DFT results

Crystal & Space group & Method & Result \\
\hline
orthorhombic Rb$_2$CuVS$_4$ & Fddd & GGA-PBE & mass density 3.08 g cm⁻³; energy above the convex hull of competing phases 11 meV/atom; E$_{coh}$ 3.88 eV/atom \\
Cs2AgNiF6 & P4/mmm & r2SCAN+U & mean atomic volume 16.2 Å³ per atom \\
orthorhombic CsAlPoTe & Fmmm & HSEsol & theoretical direct band gap 2.70 eV; mass density 5.55 g cm⁻³ \\
rhombohedral Zr$_3$Te$_4$S & R$\bar{3}$m & r2SCAN+rVV10 & magnetization M 0.00 μB per atom \\